Computed values

Within PBE+D3(BJ), ordered As2SSeBr1.5Cl0.5 (Pm) is found to have an As2SSeBr2–As2SSeCl2 mixing energy (P21/m endmembers as reference) of 0.393 meV per atom.